Simulation summary

With r²SCAN+D3(BJ), we obtain for a neutral interstitial Li atom in Cd6HgSe7 (space group #160) (42-atom cell, from the pure elements) a formation energy of -0.64 eV.
With GGA-PBEsol, we obtain for cubic niobium-three-tin a density of states within about 0.4 eV of the Fermi level of 1.181 states/eV per atom.